Computed values

Within r2SCAN, orthorhombic Ca3 Cu3 Ga8 [Immm, #71] is found to have a resistivity times mean free path along worst axis of 23.8 ×10⁻¹⁶ Ω m².
orthorhombic Au1 Ba2 Ga5 [Cmcm, #63] was studied in r2SCAN, where its resistivity times mean free path along worst axis equals 59.5 ×10⁻¹⁶ Ω m².